diamond cubic silicon, substitutional Cd dopant (Cd_Si), spin magnetic moments of 2 and 1 μB in charge states 0 and -1, respectively / HSE06 + one-dimensional multiphonon theory (remark: the spin is unsure; the carrier changes its orbital on the way; from an extrapolated curve; other routes probably dominate; such values missed their lab check badly, and real capture can be far faster) / σp (direct multiphonon, 300 K, q = -1): 5.2e-18 cm² / σp (direct multiphonon, 150 K, q = -1): 2.4e-19 cm² / σp (direct multiphonon, 450 K, q = -1): 4e-17 cm² / direct multiphonon hole capture coefficient at 300 K for the defect in charge state -1: 8.1e-11 cm³/s / activation energy of the hole capture cross section near 300 K for charge state -1: 0.13 eV